Computed values

At the Boltzmann equation in PET-MAD, on a structure that the potential relaxed and DFT didn't level, LaIrO3 in Cmcm (temperature: 300) shows a mean lattice thermal conductivity κL at 300 K (BTE, machine learning potential) of 16.63 W/(m K), a largest eigenvalue of the κl tensor at 300 K (MLIP + BTE) of 23.09 W/(m K), a MLIP-BTE phonon thermal conductivity at 300 K, minimised over all directions of 11.34 W/(m K), a κL,max/κL,min at 300 K (MLIP, BTE) of 2.04, a MLIP-BTE average κ_lat at 300 K with no isotope scattering of 16.68 W/(m K) and an average phonon linewidth-to-frequency ratio at 300 K from the Boltzmann transport equation with a machine-learned interatomic potential of 1.18 %.
At the LDA level, a (1 0 0) slab of BaPt2B2 in I4/mmm shows a specific surface energy of 1.09 J/m2.
According to r2SCANh, anti-B-sesquioxide-type magnesium nitride has a magnetic moment of 0.00 μ_B/atom.
According to PBEsol, Mg4B6O13 in I-43m has a PBEsol orientation-averaged coefficient of linear thermal expansion α at 300 K in the full quasiharmonic approximation of 3.2 ppm/K and a fraction of the positive expansion contribution compensated by NTE modes (mode Grüneisen parameter γi < 0) at 300 K, calculated with PBEsol of 14 %.
At the r²SCAN level, Cu5CoGa2S8 in I-4m2 shows a maximum magnetic moment on an individual atom of 2.26 Bohr magnetons, a magnetisation μ0M of 0.00 T, a spin polarization ratio at the Fermi energy (absolute value) of 0.00 % and an energetic preference for ferromagnetism over the lowest-lying alternative ordering of -19 meV per magnetic atom.
According to r²SCAN, Ti8ON4 in P-4m2 has a minimum over directions of the phonon-limited resistivity ρ at 300 K (r2SCAN, with SOC correction if any) of 77.50 μΩ cm.
At the r²SCAN level, antiperovskite Ca3BiN in Pm-3m shows a κL along the highest-κ direction at 300 K (r2SCAN, BTE) of 5.12 W/(m K).
At the r²SCAN level, thallium bismuth sulfide in R-3m shows a magnetic moment of 0.00 μ_B/atom.
At the Boltzmann equation in r2SCAN level, silicon carbide in R-3m (temperature: 300) shows a κl,avg (300 K, phonon BTE, r2SCAN) of 30.70 W/(m K), a lattice thermal conductivity along the least conductive direction at 300 K (BTE, r2SCAN) of 21.93 W/(m K), a κL anisotropy (max/min) at 300 K from the r²SCAN phonon BTE of 2.20, a mean fractional phonon linewidth at T = 300 K from r²SCAN Boltzmann transport calculations of 2.25 % and an off-diagonal share of the lattice thermal conductivity at 300 K from r2SCAN Boltzmann transport of 0.46 %. When SiC (4H, P63mc) is measured, the thermal conductivity is 4.9 W/(cm K) (298 K, high purity).
At the r²SCAN level, KVCl6 in R-3 shows an ion-clamped dielectric constant (r²SCAN) of 5.50.
According to Boltzmann equation in PET-MAD, on a structure that the potential relaxed and DFT didn't, Cs2CdTe2 in Ibam (temperature: 300) has a κC/(κP + κC) at 300 K (phonon BTE, ML potential) of 13.68 %, a four-phonon scattering fraction for heat-carrying phonons at 300 K (BTE, MLIP) of 13.1 %, a phonon mean free path at which the normalized cumulative κL reaches 0.5 (BTE with an MLFF, T = 300 K) of 11.3 nm, a κL along a at 300 K (MLIP, BTE) of 0.47 W/(m K), a lattice thermal conductivity along the b axis at 300 K from the Boltzmann transport equation with a machine-learning potential of 0.34 W/(m K) and a lattice thermal conductivity κL in the c direction at 300 K from the phonon BTE with a machine learning interatomic potential of 0.72 W/(m K).
According to r²SCAN, a (3 0 -1) slab of Zn3Be2Te5 in C2 has a specific surface energy of 0.36 J/m2.
According to r²SCAN, a (2 1 1) slab of K2IrVO6 in Fm-3m has a specific surface energy of 0.52 J/m2.
According to r²SCAN, Li2SrO in P4/nmm has an enthalpy of formation of -1.47 eV per atom.
At the a fit to the RPA's screening (on r2SCAN's bands) level, cesium tungstate in C2/m shows a screening parameter of 1.29 Å⁻¹.
According to r²SCAN, Tl2Te2O7 in Imma has a ρ of 7.98 g/cm^3, a decomposition energy (negative if stable) of 101 meV atom⁻¹ and a cohesive energy of 3.50 eV per atom.
According to r²SCAN, CaBi5 in P-3m1 has an enthalpy of formation of -0.14 eV per atom.
According to r²SCAN, Mg2ZrAlB8 in P6/mmm has an enthalpy of formation of -0.38 eV per atom.
At the r2SCAN+rVV10 level, Pd4Ag3H3 in R-3m shows an enthalpy of formation of -0.07 eV per atom.
At the r²SCAN level, Y4As3Se in Pm-3m (spin-orbit: if heavy) shows a r2SCAN resistivity of a square wire of width 8 nm at 300 K, including any spin-orbit correction of 40.1 μΩ cm.
At the r²SCAN level, Tl2Pd3PtSe6 in R-3m shows a lightest principal electron mass of 0.38 m_0, a heaviest principal electron mass of 0.59 m_0, a vertical energy gap from the conduction band edge to the next band up of 0.39 eV, a minimum energy separation to the next conduction band for states near the CBM of 0.30 eV, an energy separation between the CBM and the opposite-spin conduction band edge of 0.00 eV and an effective hole mass mh* along the direction of smallest mass of 0.47 m_0.
At the r2SCAN+rVV10 level, Li2Sr5Ca10Si4S18 in R-3m shows an enthalpy of formation of -2.06 eV per atom.
According to r²SCAN, TaB in I41/amd has a shear modulus of elasticity of 216 GPa and an elastic modulus of 524 GPa.
At the r2SCAN's bands fitted to HSE06's (with spin-orbit coupling) level, CdZn2O3 in Cc shows an Eg of the adopted band structure in HSE06 with spin-orbit interaction of 1.72 eV.